Simulation summary

* La2 Pt1 Se1 [R-3m, no. 166]: r²SCAN E_form -1.73 eV atom⁻¹
* La4MoSeS2Te8 [Cm]: optB88-vdW spin polarization around the Fermi energy -10.28 %, maximum atom-resolved spin moment 0.873 μ_B
* Ga1 La2 Ni2 (100) surface [P4/mbm, no. 127], thickness t = 10.8 Å: r²SCAN surface energy σ 1.14 J m⁻²
* Ca1 Mn1 O8 Re1 [Cm, no. 8]: r2SCAN+D3(BJ) theoretical density 4.140 g/cm^3, average nearest-neighbor distance ⟨d_NN⟩ 1.715 Å, mean interatomic distance between manganese and its 4 nearest neighbouring atoms 1.592 Å, mean interatomic distance between rhenium and its 4 nearest neighbouring atoms 1.726 Å
* Hf10Ga6N [P-31m], (10-11) surface, 8.7 Å film: GGA-PBEsol work function 3.65 eV
* Ta2RuFe3 [P63/mmc], neutral Ta-on-Ru antisite, 36-atom cell, from the pure elements: PET-OMat-S (machine-learned potential) formation energy 0.61 eV
* Ba1 Cl1 O3 V1 [Pnma, no. 62], F(O) center (2-fold site), on 1 of 24 sublattice sites: r2SCAN+D3(BJ)-ATM (remark: doubtful: it includes the strain energy of another functional's geometry) substitution energy E_sub -0.60 eV
* Ag6 Cs1 Rb1 S4 [C2/m, no. 12]: mBEEF (remark: doubtful: it includes the strain energy of another functional's geometry) E_form -0.59 eV atom⁻¹
* Ag6Au2Al [Immm]: r²SCAN mean interatomic distance between gold and its 12 nearest neighbouring atoms 2.904 Å
* magnesium metavanadate (MgV2O6) [C2/m, no. 12], Sn(V) center, on 1 of 12 sublattice sites: PBEsol+U net magnetic moment of the simulation cell (spin only) 0.999 μ_B, maximum atom-resolved spin moment 0.465 μ_B
* tetragonal barium titanate, Lu(Ba) center, on 1 of 8 sublattice sites: GGA-PBEsol substitution energy E_sub 0.20 eV
* Cu2 Ni1 Ti5 [I4/mmm, no. 139]: EAM (force field) Voigt–Reuss–Hill shear modulus 30.44 GPa, Hill Young's modulus E_H 83.70 GPa, highest Γ-point phonon frequency of the simulation cell 350.1 cm^-1, ν_VRH 0.375, isotropic aggregate V_P 5.158 km s⁻¹, isotropic aggregate V_S 2.308 km s⁻¹
* Al1 Pt3 [Pm-3m, no. 221], Pd(Pt) center, on 1 of 24 sublattice sites: r²SCAN density of states within about 0.4 eV of the Fermi energy 0.597 states/eV per atom
* Ba2 H6 Ru1 [Fm-3m, no. 225], neutral V(Ru) center, 36 atoms per supercell: r2SCAN+SOC net magnetic moment of the simulation cell (spin only) 1.962 μ_B, maximum atom-resolved spin moment 0.587 μ_B, maximum absolute site-resolved orbital moment m_orb 0.339 μ_B
* beta-polonium (10-10) surface, thickness t = 8.2 Å: N12-SX calculated E_g 0.00 eV [expt.: bulk Po (β, simple rhombohedral, R-3m): band gap = 0 eV (metallic, no gap)]
* manganese disilicide (MnSi2) [I4/mmm, no. 139], (001) surface plane, thickness t = 14.6 Å: BLYP+SOC work function 4.20 eV
* La5 P4 S1 [C2/m, no. 12], As(P) center (site 1 of 2), on 1 of 12 sublattice sites: r²SCAN density of states within about 0.4 eV of the Fermi energy 0.232 states/eV per atom
* Al1 Br1 S1 [C2/m, no. 12], neutral S(Br) center, 36 atoms per supercell: rVV10 (remark: doubtful) net magnetic moment of the simulation cell (spin only) 0.333 μ_B, maximum atom-resolved spin moment 0.279 μ_B
* Co2 Ni1 Si4 Ti2 [P-3m1, no. 164]: PET-OMat-S (machine-learned potential) bulk modulus B_0 153 GPa
* B8 aluminum phosphide, Hg(Al) center, on 1 of 18 sublattice sites: r²SCAN unit cell dimension a 3.609 Å, lattice constant c 5.765 Å, average bond length at the dopant site (6 nearest neighbors) 2.657 Å, ΔV_atom/V_atom 2.081 %
* Co2 Hf5 Pt1 [Fmmm, no. 69], Au(Pt) center, on 1 of 4 sublattice sites: r²SCAN density of states within about 0.4 eV of the Fermi energy 0.986 states/eV per atom
* Bi5 Hf1 La3 [P63/mcm, no. 193], Ta(Hf) center, on 1 of 4 sublattice sites: r²SCAN unit cell dimension a 9.861 Å, lattice constant c 6.537 Å, average bond length at the dopant site (8 nearest neighbors) 3.019 Å, ΔV_atom/V_atom -0.553 %
* Bi2 Hf1 P2 Ti3 (11-20) surface [P3m1, no. 156], thickness t = 9.2 Å: r²SCAN surface energy σ 1.46 J m⁻²
* ruthenium (Ru), Lu(Ru) center, on 1 of 36 sublattice sites: r²SCAN density of states within about 0.4 eV of the Fermi energy 0.828 states/eV per atom
* Ru2 Si2 Yb1, slab cut parallel to the (100) plane, ~8 Å thick, outermost Ru replaced by Co: GGA-PBEsol (remark: doubtful) density of states within about 0.2 eV of the Fermi energy 2.060 states/eV per atom
* TiCoGe, (10-10) film, about 10 Å thick (on the ordered crystal's own axes), with Mo for the outermost Co: GGA-PBEsol average nearest-neighbor distance ⟨d_NN⟩ 2.417 Å, thickness between the outermost atoms 9.374 Å, nearest-neighbour distance from a substitution site to the rest of the slab 2.437 Å
* S4 Sn1 Te1 [C2/m, no. 12]: DFT-LDA average electron effective mass 0.48 m_e
* F6 Fe1 Mg1 Sn1 [C2, no. 5], neutral O(i) center, 27 atoms per supercell: r²SCAN net magnetic moment of the simulation cell (spin only) 14 μ_B, maximum atom-resolved spin moment 4.010 μ_B
* NiAgRuCu2Al5 [Cm]: PET-OMat-S (machine-learned potential) (remark: doubtful: the cell and its end members may not have kept one structure) mixing energy relative to NiAg2Cu2Al5 and NiRu2Cu2Al5 in the Cm structure -15.82 meV atom⁻¹
* Fe4 Mo1 [I4/m, no. 87]: GGA-PBEsol unit cell dimension a 6.378 Å, lattice constant c 2.901 Å
* Cl6 Cr1 Cs2 In1 [Fm-3m, no. 225]: HSE (remark: not the ground state) unit cell dimension a 10.79 Å, theoretical density 3.415 g/cm^3, average nearest-neighbor distance ⟨d_NN⟩ 2.726 Å, mean nearest-neighbor distance d_NN(Cl) 2.368 Å
* Ba1 Fe1 Mn1 P2 [I-4m2, no. 119]: PBEsol+DMFT largest persistent d-electron local moment in the paramagnet 2.210 μ_B, maximum short-time (τ = 0) d-shell moment 2.820 μ_B